First-principles data

LaCoAl (C2/m), (100) surface, no spin by PBEsol → surface energy 1.00 J/m²
RhZnSb (Fm-3m), (110) surface by r2SCAN+rVV10 → surface energy 1.19 J/m²
RbAcS₂(101̄7) slab (R3̄m, #166) by r2SCAN+rVV10 → surface energy 0.52 J/m²
MnIrGa2 (I4/mmm), (112) surface by r2SCAN → surface energy 1.04 J/m²